First-principles data

Task: estimate the DFT-PBEsol result for Sc3InAlN5 (I4mm) (+3% biaxial strain in the (110) plane, other dimensions held).
Answer: average electron effective mass 0.26 m_e

Q: What does DFT-PBEsol give for chalcopyrite magnesium silicon phosphide?
A: The wavenumber of the lowest-lying optical phonon at the Brillouin zone centre (negative if imaginary) is 114.5 1/cm.

Q: What does rev-vdW-DF2 give for InGaN2 (Pmmn, No. 59)?
A: The density is 6.696 g/cc, the mean nearest-neighbour distance is 1.991 angstrom, the lattice constant a is 3.493 angstrom, the b is 4.880 angstrom, the unit cell dimension c is 6.185 angstrom and the mean distance between the gallium site and the 3 closest atoms is 1.946 angstrom.

Task: estimate the DFT-PBEsol result for 3C-SiC (F-43m) (+2.4% uniaxial strain along [001], other dimensions held) (remark: doubtful).
Answer: harmonic average of the effective mass of holes over crystal directions 0.495 m_e
Experiment gives unstrained SiC (3C, F-43m) a hole mass of 0.45 m_e.